[DFT-PBEsol] RP Ba5Sn4O13, stress-free, space group I4/mmm, the ideal Ruddlesden-Popper cell's axes a ≤ b, single domain at 0 K and fixed strain (remark: its symmetry isn't settled): ε_a(0) = 22.2, zero-frequency dielectric constant for E ∥ b = 22.2, static dielectric constant along c = 17.9